{"formula": "CoNiSi4", "sg": "P4/mmm", "xc": "SevenNet-0 (machine-learned potential)", "average volume per atom [Å3/atom]": 13.1}
{"formula": "As2Se3", "case": "sheet, +0.8% uniaxial strain along a shortest lattice vector", "xc": "PBEsol", "minimum optical phonon frequency ω_min at the Γ point (imaginary modes negative) [cm^-1]": 22.51}
{"formula": "L10 AuAg", "sg": "P4/mmm", "case": "+3% uniaxial strain along [100], other dimensions held", "xc": "SCAN", "average DOS within approximately ±0.2 eV of the Fermi level [states/eV per atom]": 0.280, "mean Fermi velocity ⟨vF⟩ [10⁵ m/s]": 12.66}
{"formula": "tetragonal FeCo6Pt", "sg": "P4/mmm, no. 123", "xc": "PET-OMat-S (machine-learned potential)", "minimum optical phonon frequency ω_min at the Γ point (imaginary modes negative) [cm^-1]": 117.7}